DFT results

DFT (PBEsol) predicts that the Cu impurity on the (111) surface of Ir (Fm3̄m) (Cu substituting for a surface-layer Ir atom at the foot of the close-packed B-type step (triangular microfacet) on unreconstructed vicinal (332), terrace width 12.5 Å, one Cu per 8.1 Å of step) (remark: converged only to about 0.04 eV) has a work function minus that of the bare surface of -0.08 eV.